First-principles data

Q: What does r2SCAN+DMFT at 600 K with a fixed double counting give for Fe4Ge3Ru2TaTi2 (I4/mmm, no. 139) (double counting: fixed, bands: r2scan, kelvin: 600)?
A: The DMFT magnetic-ion character of the band-edge states (lesser of the two edge values, 0 if there is no gap or a broad band defines it) is 0.00 %.